Calculations on Na2SnSe3 (space group Cmc21) with Pollmann-Büttner model on r²SCAN+rVV10, with the ions' screening yield a direct exciton binding energy including phonon screening of 0.0984 eV and a radius of the direct exciton with lattice screening of 11.0 Å.
With Pollmann-Büttner model on r²SCAN+rVV10, with the ions' screening, we obtain for Na2GeSe3 (space group Cmc2_1) a direct exciton binding energy including phonon screening of 0.1092 eV and a radius of the direct exciton with lattice screening of 10.3 Å.